First-principles data

CuCo2O4 (Imma) | r2SCAN meta-GGA | formation energy per atom -1.10 eV atom⁻¹
lithium iron palladium nitride LiFe₆PdN₂ (Cmme, orthorhombic) | r2SCAN meta-GGA | formation energy per atom -0.17 eV atom⁻¹
scandium iron antimonide Sc₁₃Fe₂Sb₃ (P6̄, hexagonal) | DFT (PBE) | formation energy per atom -0.40 eV atom⁻¹
strontium chromium oxide Sr₅Cr₅O₁₄ (R3̄m, rhombohedral) | r2SCAN+U | formation energy per atom -2.68 eV atom⁻¹
nickel iron fluoride NiFeF₆ (P1̄, triclinic) | r2SCAN+U | formation energy per atom -2.22 eV atom⁻¹
Eu₂F₃I (P6₃/mmc, hexagonal) | r2SCAN+rVV10 | formation energy per atom -3.58 eV atom⁻¹
HP₂Rb₃Zn (Cm, monoclinic) | r2SCAN meta-GGA | formation energy per atom -0.43 eV atom⁻¹
HfSiO4 (I41/amd) | DFT (PBEsol) | formation energy per atom -3.25 eV atom⁻¹ [experimental value: formation enthalpy -3.5422 eV/atom (hafnon (zircon structure), 298 K, drop solution calorimetry)]
potassium sodium gold telluride KNa₂Au₃Te₃ (R3̄c, rhombohedral) | r2SCAN meta-GGA | formation energy per atom -0.64 eV atom⁻¹
strontium rhenium oxide SrReO₃ (Pm3̄m, cubic) | r2SCAN meta-GGA | formation energy per atom -2.30 eV atom⁻¹
YRu2Be2 (I4/mmm), no spin | r2SCAN meta-GGA | formation energy per atom -0.18 eV atom⁻¹
cesium copper manganese fluoride Cs₂CuMnF₆ (I4/mmm, tetragonal) | r2SCAN+U | formation energy per atom -2.69 eV atom⁻¹
RbTlO (C2/m) | HSE06 hybrid DFT | formation energy per atom -0.89 eV atom⁻¹
zinc aluminum chromium selenide Zn₂AlCr₃Se₈ (R3̄m, rhombohedral) | r2SCAN meta-GGA | formation energy per atom -0.89 eV atom⁻¹
AsCrO₅ (Cc, monoclinic) | r2SCAN+U | formation energy per atom -1.52 eV atom⁻¹
RbMnPdBr5 (P21/m) | r2SCAN+U+rVV10 | formation energy per atom -1.10 eV atom⁻¹
intermetallic BaRh₃PbBi₂ (R3̄m, rhombohedral) | r2SCAN meta-GGA | formation energy per atom -0.23 eV atom⁻¹
rubidium iron titanium oxide RbFeTi₃O₈ (Cm, monoclinic) | r2SCAN meta-GGA | formation energy per atom -2.87 eV atom⁻¹
indium(III) chloride (InCl₃) (Cmc2₁, orthorhombic) | DFT (PBE) | formation energy per atom -1.16 eV atom⁻¹ [experimental value: InCl3 (C2/m): formation enthalpy -1.392 eV/atom (298 K)]
MnNiRhSn (F-43m) | r2SCAN meta-GGA | formation energy per atom -0.37 eV atom⁻¹
BrFeSe (Pca2₁, orthorhombic) | r2SCAN+rVV10 | formation energy per atom -0.44 eV atom⁻¹
beta-tin germanium | r2SCAN meta-GGA | formation energy per atom 0.36 eV atom⁻¹
lutetium silver selenide LuAgSe₂ (P2₁2₁2₁, orthorhombic) | r2SCAN meta-GGA | formation energy per atom -1.35 eV atom⁻¹
Cs2HgPt2Se4 (Fmmm) | HSEsol | formation energy per atom -0.74 eV atom⁻¹
MgN₂SSm (P4/nmm, tetragonal) | r2SCAN+rVV10 | formation energy per atom -1.36 eV atom⁻¹
Ti2VC2 (C2/m) | r2SCAN meta-GGA | formation energy per atom -0.81 eV atom⁻¹
Ra2PbSn2S5 (Pc) | r2SCAN+rVV10 | formation energy per atom -1.25 eV atom⁻¹
B₂MnO₄ (I4̄, tetragonal) | r2SCAN+U+rVV10 | formation energy per atom -2.48 eV atom⁻¹
lithium triborate (LiB₃O₅) (C222₁, orthorhombic) | r2SCAN meta-GGA | formation energy per atom -2.37 eV atom⁻¹ [experimental value: LiB3O5 (orthorhombic, Pna21): formation enthalpy -2335.9 kJ/mol (298 K)]
ClMoS (P1̄, triclinic) | rev-vdW-DF2 | formation energy per atom -0.99 eV atom⁻¹
AsCeSe (P4/nmm, tetragonal) | r2SCAN meta-GGA | formation energy per atom -1.70 eV atom⁻¹
CrB-type PtZr | DFT (PBE) | formation energy per atom -1.10 eV atom⁻¹ [experimental value: formation enthalpy -190 kJ/mol, or -0.99 eV/atom]